the reaction MoI* + H* → Mo* + HI* on Mo/Si-terminated tetragonal MoSi2(110) was studied in RPBE//rev-vdW-DF2 (remark: no saddle, and the path may rise further), where its maximum energy along the proposed reaction path, relative to the separately adsorbed reactants equals 1.73 eV.